Relaxed structures from a DFT study of interstitial H at the Ga core of the 30° Shockley partial in GaP (F-43m)

They can include metastable forms and reference structures, such as a clean host or a free molecule. Learned potentials proposed many of the starting structures, and made any amorphous part.

The defect in the dipole's cell (Ga288HP288, charge -3), relaxed in r2SCAN:
577
Lattice="20.6184 -18.908 0.9328 19.5518 18.908 -0.8187 0 0 15.4207" pbc="T T T"
P 12.012 9.03 -0.348
Ga 27.625 9.838 -0.272
P 16.533 5.89 -0.18
Ga 25.446 6.673 -0.194
P 18.738 9.032 -0.157
P 25.415 9.03 -0.198
Ga 14.256 9.814 -0.232
P 14.276 12.175 -0.206
Ga 23.295 3.529 -0.091
P 23.227 5.888 -0.144
Ga 18.762 6.673 -0.146
Ga 20.966 9.817 -0.149
P 20.969 12.176 -0.114
Ga 16.515 12.968 -0.127
Ga 23.193 12.964 -0.139
P 23.216 15.321 -0.064
Ga 14.614 0.379 0.03
Ga 21.205 0.383 0.043
P 16.577 15.33 -0.045
Ga 18.813 16.127 -0.016
P 12.456 -0.449 0.073
Ga 25.821 -2.755 0.228
Ga 12.492 -2.809 0.259
P 28.169 -6.674 0.389
Ga 10.323 -6.06 0.449
P 30.435 -3.446 0.405
Ga 30.414 -5.833 0.488
P 10.347 -3.752 0.452
P 8.072 -6.733 0.577
Ga 5.877 -2.782 0.702
Ga 32.721 -2.689 0.808
P 5.92 -0.413 0.88
Ga 3.765 0.408 0.95
P 39.593 -0.411 1.068
Ga 37.402 0.393 1.128
P 32.909 -0.347 1.208
P 4.057 2.763 1.167
Ga 6.341 3.507 1.245
P 6.385 5.881 1.328
Ga 33.158 3.601 1.446
P 33.2 5.953 1.488
Ga 8.641 6.643 1.494
P 9.217 -0.621 1.623
P 10.987 2.679 1.612
P 30.958 2.857 1.608
Ga 28.762 6.731 1.611
P 28.746 9.074 1.632
Ga 10.891 9.848 1.554
Ga 13.212 3.515 1.722
P 13.162 5.881 1.651
P 26.563 5.898 1.726
Ga 15.397 6.674 1.733
P 15.381 9.037 1.714
Ga 24.305 9.818 1.739
P 17.732 2.747 1.832
P 24.412 2.744 1.842
Ga 19.952 3.531 1.845
Ga 26.624 3.534 1.781
P 19.888 5.89 1.789
Ga 22.112 6.673 1.783
P 22.082 9.031 1.774
Ga 17.616 9.821 1.767
P 17.629 12.182 1.802
P 24.301 12.172 1.77
Ga 19.859 12.969 1.822
P 28.905 -0.422 1.901
Ga 24.546 0.383 1.945
P 19.904 15.329 1.903
Ga 22.13 16.129 1.886
P 15.692 -0.406 1.991
P 22.331 -0.404 1.98
Ga 11.321 0.345 1.953
Ga 17.885 0.39 1.97
P 17.999 -16.142 2.126
Ga 20.222 -15.347 2.097
P 20.234 -3.544 2.109
Ga 15.787 -2.764 2.116
Ga 22.457 -2.763 2.11
P 20.29 -12.983 2.168
Ga 15.862 -12.182 2.227
Ga 22.522 -12.201 2.181
P 22.543 -9.838 2.204
Ga 18.087 -9.044 2.206
P 18.067 -6.685 2.19
P 24.768 -6.701 2.22
Ga 13.622 -5.927 2.248
Ga 20.289 -5.903 2.173
P 13.592 -3.573 2.193
P 26.953 -3.552 2.189
P 15.867 -9.825 2.251
Ga 24.78 -9.064 2.251
Ga 27.004 -5.912 2.288
Ga 9.213 -2.901 2.322
Ga 29.198 -2.753 2.272
Ga 30.977 0.568 2.284
P 29.275 -9.882 2.389
Ga 11.431 -9.098 2.361
P 11.428 -6.765 2.373
P 31.522 -6.685 2.452
Ga 6.966 -5.943 2.523
P 6.979 -3.597 2.583
Ga 33.781 -5.928 2.651
P 33.85 -3.586 2.686
Ga 7.235 0.329 2.747
Ga 36.089 -2.783 2.832
P 2.676 -0.409 2.854
Ga 0.495 0.398 2.913
P 36.32 -0.419 3.045
H 31.74 -1.546 3.094
Ga 34.126 0.372 3.163
P 7.513 2.68 3.159
P 34.248 2.766 3.333
P 9.776 5.825 3.45
Ga 32.096 6.737 3.435
Ga 9.794 3.428 3.48
Ga 29.9 3.694 3.538
P 29.86 6.022 3.54
P 12.015 9.037 3.509
Ga 12.012 6.659 3.554
Ga 14.254 9.834 3.632
Ga 27.634 9.842 3.578
P 14.367 2.74 3.689
P 27.739 2.752 3.7
Ga 16.591 3.532 3.739
P 16.533 5.892 3.676
P 23.232 5.89 3.71
Ga 18.763 6.675 3.71
Ga 25.45 6.683 3.658
P 18.741 9.035 3.697
P 25.419 9.039 3.656
Ga 20.969 9.821 3.705
P 14.269 12.197 3.666
P 20.976 12.18 3.737
Ga 16.51 12.978 3.732
Ga 23.201 12.973 3.712
Ga 27.827 0.365 3.833
P 21.076 2.744 3.785
Ga 23.293 3.529 3.763
P 16.566 15.337 3.831
P 23.242 15.33 3.779
P 12.353 -0.42 3.941
P 18.992 -0.399 3.916
P 25.621 -0.408 3.908
Ga 14.54 0.383 3.884
Ga 21.203 0.385 3.895
Ga 18.805 16.129 3.85
P 21.321 -16.142 4.016
Ga 23.566 -15.352 4.032
Ga 19.106 -2.757 4.025
Ga 16.9 -15.345 4.073
P 16.963 -12.98 4.139
P 23.632 -12.991 4.109
Ga 19.183 -12.195 4.106
P 19.199 -9.833 4.131
Ga 21.426 -9.051 4.13
P 21.409 -6.69 4.109
Ga 16.946 -5.899 4.117
Ga 23.641 -5.911 4.133
P 23.585 -3.552 4.06
P 16.893 -3.542 4.057
Ga 12.455 -2.778 4.101
Ga 25.817 -2.763 4.09
Ga 25.882 -12.231 4.179
P 25.9 -9.864 4.19
Ga 14.754 -9.04 4.188
P 14.732 -6.687 4.179
P 28.133 -6.721 4.242
P 12.539 -9.826 4.285
Ga 28.14 -9.085 4.292
Ga 10.301 -5.952 4.285
P 10.279 -3.616 4.274
P 30.313 -3.583 4.261
Ga 32.453 -2.498 4.258
P 8.076 -6.721 4.427
Ga 30.371 -5.922 4.363
Ga 5.91 -2.761 4.548
P 6.028 -0.399 4.673
Ga 3.845 0.391 4.754
Ga 31.042 0.662 4.757
P 39.578 -0.409 4.951
Ga 37.374 0.389 5.019
P 4.077 2.754 5.009
P 33.083 -0.356 5.148
Ga 6.361 3.489 5.083
P 6.395 5.871 5.171
Ga 33.193 3.618 5.287
P 33.211 5.967 5.339
Ga 8.646 6.645 5.345
P 30.989 2.905 5.438
Ga 10.898 9.849 5.417
P 9.083 -0.549 5.537
P 10.98 2.688 5.479
P 13.162 5.885 5.509
Ga 28.759 6.748 5.491
P 28.742 9.093 5.5
Ga 13.199 3.517 5.582
Ga 26.618 3.543 5.613
P 19.888 5.889 5.645
P 26.561 5.908 5.581
Ga 15.397 6.676 5.588
Ga 22.112 6.673 5.636
P 15.386 9.038 5.567
P 22.083 9.032 5.628
Ga 17.621 9.824 5.621
Ga 24.305 9.821 5.594
P 24.3 12.175 5.624
P 29.088 -0.355 5.731
P 17.726 2.747 5.689
P 24.407 2.746 5.696
Ga 19.948 3.529 5.702
P 17.638 12.184 5.653
Ga 19.87 12.972 5.675
Ga 22.161 16.134 5.734
P 15.637 -0.396 5.85
P 22.308 -0.406 5.841
Ga 11.166 0.335 5.844
Ga 17.849 0.389 5.824
Ga 24.513 0.384 5.817
P 19.928 15.332 5.751
P 17.994 -16.143 5.987
Ga 20.22 -15.349 5.956
P 20.292 -12.984 6.026
Ga 22.524 -12.2 6.038
P 18.065 -6.682 6.045
Ga 20.287 -5.902 6.029
P 13.553 -3.544 6.049
P 20.228 -3.544 5.965
Ga 15.758 -2.753 5.973
Ga 22.45 -2.763 5.968
Ga 15.871 -12.17 6.08
P 15.87 -9.816 6.105
P 22.547 -9.835 6.061
Ga 24.785 -9.056 6.105
Ga 18.089 -9.039 6.062
P 24.778 -6.69 6.076
Ga 13.602 -5.898 6.106
Ga 27.018 -5.896 6.143
P 26.974 -3.527 6.058
Ga 29.217 -2.704 6.106
P 29.279 -9.881 6.242
Ga 11.412 -9.037 6.219
P 11.389 -6.685 6.229
Ga 9.165 -2.754 6.204
P 31.539 -6.689 6.31
Ga 6.963 -5.935 6.373
P 6.977 -3.598 6.436
Ga 33.774 -5.829 6.506
P 33.751 -3.475 6.46
Ga 7.265 0.359 6.633
Ga 36.009 -2.779 6.686
P 2.762 -0.405 6.692
Ga 0.564 0.395 6.755
P 36.265 -0.406 6.94
P 7.492 2.714 7.031
Ga 34.077 0.469 7.081
P 34.248 2.825 7.213
Ga 9.773 3.448 7.33
P 9.775 5.84 7.308
Ga 32.091 6.736 7.281
Ga 29.894 3.608 7.392
P 29.872 5.964 7.392
Ga 12.014 6.659 7.413
P 12.02 9.037 7.368
Ga 27.628 9.865 7.438
P 14.355 2.741 7.548
P 27.716 2.767 7.544
P 16.531 5.891 7.532
Ga 25.448 6.684 7.515
P 25.419 9.043 7.512
Ga 14.258 9.838 7.479
P 14.276 12.202 7.493
Ga 27.894 0.406 7.615
P 21.076 2.744 7.641
Ga 16.582 3.529 7.597
Ga 23.293 3.532 7.618
P 23.229 5.892 7.566
Ga 18.761 6.675 7.565
P 18.742 9.035 7.552
Ga 20.971 9.822 7.56
P 20.981 12.183 7.594
Ga 16.518 12.979 7.581
Ga 23.208 12.976 7.57
P 16.578 15.338 7.649
P 23.251 15.335 7.642
P 25.672 -0.396 7.732
Ga 18.821 16.128 7.691
P 12.281 -0.408 7.824
P 18.977 -0.4 7.763
Ga 14.486 0.385 7.764
Ga 21.187 0.385 7.751
P 21.341 -16.142 7.864
Ga 23.586 -15.354 7.875
Ga 16.914 -15.33 7.936
P 16.881 -3.541 7.905
P 23.588 -3.546 7.915
Ga 19.096 -2.757 7.878
Ga 25.817 -2.752 7.944
P 16.968 -12.969 7.994
P 23.647 -12.988 7.96
Ga 19.19 -12.19 7.962
Ga 25.895 -12.218 8.02
P 19.204 -9.828 7.984
P 25.917 -9.845 8.04
Ga 14.748 -9.037 8.039
Ga 21.431 -9.048 7.985
P 14.721 -6.682 8.026
P 21.414 -6.687 7.963
Ga 16.938 -5.898 7.968
Ga 23.645 -5.907 7.987
Ga 12.421 -2.757 7.975
P 12.529 -9.819 8.125
Ga 28.162 -9.056 8.142
P 28.167 -6.676 8.097
P 30.431 -3.454 8.099
Ga 10.268 -5.876 8.168
Ga 30.41 -5.839 8.186
P 10.219 -3.522 8.171
P 8.065 -6.7 8.288
Ga 5.928 -2.774 8.406
Ga 32.734 -2.713 8.455
P 6.101 -0.411 8.545
Ga 3.904 0.395 8.626
P 39.631 -0.411 8.783
Ga 37.434 0.392 8.832
P 32.875 -0.359 8.941
P 4.081 2.762 8.867
Ga 6.347 3.534 8.937
P 6.392 5.904 9.028
Ga 33.168 3.619 9.164
P 33.2 5.966 9.193
Ga 8.647 6.658 9.202
P 10.953 2.685 9.329
P 30.958 2.89 9.323
Ga 28.76 6.746 9.324
P 28.742 9.091 9.343
Ga 10.897 9.86 9.266
Ga 13.185 3.504 9.441
P 13.157 5.876 9.368
P 26.563 5.904 9.434
Ga 15.392 6.672 9.443
P 15.383 9.037 9.419
P 17.724 2.745 9.543
P 24.411 2.747 9.55
Ga 26.623 3.538 9.486
P 19.887 5.888 9.5
Ga 22.111 6.673 9.493
P 22.083 9.032 9.484
Ga 17.619 9.823 9.476
Ga 24.305 9.822 9.451
P 17.637 12.185 9.507
P 24.302 12.177 9.486
Ga 19.87 12.973 9.53
P 28.895 -0.395 9.596
Ga 24.543 0.386 9.648
Ga 19.946 3.529 9.556
P 19.925 15.334 9.607
Ga 22.16 16.136 9.592
P 15.641 -0.4 9.698
P 22.329 -0.404 9.681
Ga 11.111 0.338 9.746
Ga 17.848 0.387 9.674
P 18.015 -16.142 9.836
Ga 20.238 -15.348 9.805
P 20.231 -3.544 9.814
Ga 15.753 -2.756 9.825
Ga 22.454 -2.762 9.82
P 20.3 -12.984 9.878
Ga 15.865 -12.176 9.934
Ga 22.532 -12.2 9.889
P 22.552 -9.836 9.914
Ga 18.088 -9.041 9.913
P 18.066 -6.684 9.893
P 24.78 -6.693 9.93
Ga 20.288 -5.902 9.881
P 13.547 -3.548 9.901
P 26.976 -3.538 9.907
Ga 29.216 -2.717 9.948
Ga 30.952 0.625 9.95
P 15.868 -9.82 9.954
Ga 24.79 -9.057 9.957
Ga 13.601 -5.9 9.958
Ga 27.018 -5.9 9.997
P 29.282 -9.866 10.098
Ga 11.41 -9.036 10.061
P 11.386 -6.685 10.073
P 31.536 -6.667 10.152
Ga 6.966 -5.933 10.243
Ga 9.172 -2.752 10.187
Ga 33.79 -5.902 10.349
P 6.98 -3.593 10.313
P 33.836 -3.54 10.412
Ga 36.102 -2.781 10.526
P 2.771 -0.401 10.548
Ga 7.199 0.379 10.515
Ga 0.566 0.395 10.61
P 36.336 -0.419 10.742
P 9.262 -0.531 10.812
Ga 34.141 0.355 10.836
P 7.456 2.733 10.878
P 34.252 2.752 11.039
Ga 32.093 6.742 11.132
Ga 9.746 3.434 11.181
P 9.767 5.832 11.166
P 12.014 9.038 11.221
Ga 29.893 3.699 11.261
P 29.858 6.025 11.25
Ga 12.005 6.655 11.267
Ga 14.257 9.826 11.336
Ga 27.631 9.841 11.295
P 14.358 2.723 11.403
P 27.733 2.756 11.409
P 16.53 5.886 11.385
P 23.231 5.889 11.419
Ga 18.76 6.672 11.42
Ga 25.449 6.681 11.369
P 18.74 9.032 11.406
P 25.417 9.037 11.368
Ga 20.968 9.82 11.415
P 14.278 12.193 11.36
P 20.976 12.18 11.45
Ga 16.52 12.972 11.439
Ga 23.201 12.973 11.427
Ga 27.814 0.37 11.541
P 21.077 2.743 11.493
Ga 16.581 3.525 11.451
Ga 23.292 3.529 11.472
P 16.579 15.334 11.525
P 23.241 15.332 11.504
Ga 18.82 16.13 11.549
P 19 -0.401 11.603
P 25.615 -0.407 11.614
Ga 14.537 0.365 11.637
Ga 21.208 0.385 11.594
P 21.341 -16.141 11.723
Ga 23.584 -15.352 11.733
P 16.892 -3.546 11.75
Ga 19.103 -2.758 11.727
P 12.346 -0.42 11.701
Ga 16.906 -15.35 11.778
P 16.964 -12.983 11.844
P 23.647 -12.985 11.816
Ga 19.187 -12.197 11.812
P 19.201 -9.834 11.836
Ga 21.43 -9.051 11.837
P 21.413 -6.69 11.816
Ga 16.946 -5.901 11.818
Ga 23.646 -5.911 11.842
P 23.592 -3.551 11.768
Ga 12.444 -2.771 11.846
Ga 25.825 -2.759 11.803
Ga 25.892 -12.207 11.882
P 25.918 -9.836 11.899
Ga 14.754 -9.041 11.889
P 14.732 -6.69 11.87
P 12.537 -9.823 11.963
Ga 28.164 -9.049 12.001
P 28.173 -6.669 11.952
Ga 30.418 -5.835 12.044
P 30.441 -3.446 11.953
P 8.073 -6.724 12.147
Ga 10.298 -5.953 12.05
P 10.267 -3.621 12.075
Ga 5.913 -2.769 12.268
Ga 32.74 -2.732 12.351
P 6.04 -0.402 12.43
Ga 31.015 0.625 12.433
Ga 3.856 0.397 12.514
P 39.599 -0.407 12.633
Ga 37.395 0.394 12.705
P 4.068 2.764 12.731
P 33.063 -0.412 12.785
Ga 6.334 3.535 12.796
P 6.386 5.903 12.89
Ga 33.189 3.613 12.983
P 33.207 5.961 13.035
P 30.992 2.872 13.14
Ga 8.642 6.654 13.057
Ga 10.894 9.858 13.122
P 10.933 2.649 13.186
P 13.147 5.857 13.219
Ga 28.756 6.738 13.205
P 28.743 9.078 13.21
Ga 13.179 3.479 13.291
Ga 26.615 3.538 13.328
P 26.558 5.901 13.291
Ga 15.386 6.657 13.296
Ga 22.112 6.671 13.347
P 15.38 9.022 13.273
P 22.079 9.028 13.339
Ga 17.615 9.813 13.331
Ga 24.301 9.812 13.306
P 24.292 12.165 13.341
P 29.072 -0.344 13.447
P 17.735 2.745 13.395
P 24.405 2.744 13.406
Ga 19.954 3.53 13.41
P 19.888 5.889 13.354
P 17.632 12.175 13.365
Ga 19.864 12.967 13.385
Ga 22.141 16.132 13.448
P 15.716 -0.411 13.545
P 22.311 -0.407 13.546
Ga 17.901 0.389 13.525
Ga 24.515 0.383 13.529
P 19.914 15.327 13.462
Ga 11.147 0.307 13.63
P 18.002 -16.141 13.692
Ga 20.228 -15.348 13.66
P 20.295 -12.983 13.733
Ga 22.529 -12.197 13.744
P 18.066 -6.686 13.747
Ga 20.287 -5.904 13.734
P 13.591 -3.577 13.747
P 20.23 -3.546 13.667
Ga 15.787 -2.768 13.679
Ga 22.451 -2.765 13.672
Ga 15.869 -12.178 13.784
P 15.869 -9.823 13.807
P 22.551 -9.832 13.769
Ga 24.791 -9.051 13.816
Ga 18.088 -9.043 13.767
P 24.786 -6.685 13.786
Ga 13.625 -5.928 13.812
P 27 -3.52 13.762
Ga 29.247 -2.683 13.814
Ga 11.43 -9.099 13.917
P 11.431 -6.77 13.923
Ga 27.028 -5.887 13.855
P 29.279 -9.869 13.955
P 31.53 -6.669 14.013
Ga 6.957 -5.96 14.092
Ga 9.178 -2.904 14.063
Ga 33.783 -5.909 14.217
P 6.954 -3.618 14.171
P 33.825 -3.549 14.29
Ga 36.082 -2.767 14.393
P 2.712 -0.405 14.406
Ga 7.066 0.379 14.42
Ga 0.526 0.399 14.462
P 36.273 -0.4 14.622
P 7.456 2.717 14.735
P 9.157 -0.616 14.75
Ga 34.071 0.438 14.754
P 34.241 2.805 14.899
Ga 9.759 3.431 15.042
P 9.765 5.825 15.019
Ga 32.096 6.709 14.992
Ga 29.903 3.589 15.105
P 29.874 5.947 15.097
Ga 12.005 6.65 15.118
P 14.373 2.73 15.252
P 27.717 2.764 15.258
Ga 16.594 3.531 15.302
P 25.674 -0.398 15.446
Ga 27.899 0.407 15.354
P 21.079 2.742 15.351
P 19.002 -0.402 15.477
P 21.329 -16.14 15.579
Ga 16.905 -15.338 15.638
Ga 23.572 -15.347 15.593
P 16.903 -3.551 15.615
P 23.589 -3.546 15.618
Ga 19.112 -2.76 15.587
P 16.962 -12.974 15.702
P 23.64 -12.983 15.673
Ga 19.184 -12.193 15.669
Ga 25.889 -12.215 15.745
P 19.199 -9.83 15.693
Ga 14.754 -9.056 15.749
Ga 21.427 -9.049 15.693
P 14.738 -6.702 15.736
P 21.411 -6.688 15.671
Ga 16.951 -5.908 15.679
Ga 23.644 -5.908 15.696
P 12.542 -9.855 15.833
P 25.915 -9.843 15.758
Ga 28.16 -9.054 15.858
